Simulation summary

r²SCAN run on rhombohedral Al3In2N4As in R3m, No. 160 finished: frequency of the lowest Γ-point optical mode (negative values denote imaginary frequencies) = 17.04 cm⁻¹